Ti2NbAl3 (Cmmm)
functional: AM05
V/N: 16.0 Å³/atom

MoPt (P4/nmm)
functional: PET-OMAD-S (machine-learned potential)
V/N: 15.1 Å³/atom

Lu2Tl2SSe3 (P3m1)
functional: DFT (r2SCAN)
V/N: 27.2 Å³/atom

W3Ta4Mo5 (Imm2)
functional: r²SCAN+SOC
V/N: 16.4 Å³/atom